With r2SCAN+D3(BJ), we obtain for C$_{3}$H$_{3}$N$_{7}$S$_{3}$ (P$\bar{1}$) (under 1.5 GPa pressure) (remark: doubtful: the cell isn't fully relaxed) a calculated smallest direct gap of 0.866 eV.
Calculations on FeCoPt5 (R3m) (+1.5% uniaxial strain along [0001]) with GGA-PBEsol yield a mean transverse strain of -0.376 %.
Calculations on Co$_{2}$PdSiO$_{4}$ (Fmm2) (+3% biaxial strain parallel to (001)) with GGA-PBEsol yield a net magnetic moment of 0.75 μB/atom.
Calculations on CaWO4 (I41/a) (+2% biaxial strain in the (100) plane) with r²SCAN yield a hole mass (harmonic mean over directions) of 2.163 m_e, an energy relative to the unstrained cell of 3.810 meV/atom and a mean in-plane stress, positive in tension of 2.593 GPa.
With HSE, we obtain for Si$_{4}$H$_{8}$N$_{2}$S$_{2}$ (C2/c) (-2% biaxial strain parallel to (100)) a calculated band gap of 4.34 eV.
Calculations on SrCd$_{2}$As$_{2}$ (P$\bar{3}$m1) (uniaxially strained by -0.8% along [0001]) with r²SCAN yield a lowest optical phonon at the zone centre (negative if imaginary) of 62.10 cm⁻¹.
With v2-sregTM, we obtain for BaPbTa$_{2}$O$_{6}$ (P4/mmm) (-1% biaxial strain parallel to (001)) a density of states within about 0.2 eV of the Fermi level of 0.334 states/eV per atom.
Calculations on TiMoRu$_{2}$ (P4/mmm) (+0.8% biaxial strain parallel to (100)) with r²SCAN yield a calculated band gap of 0.00 eV.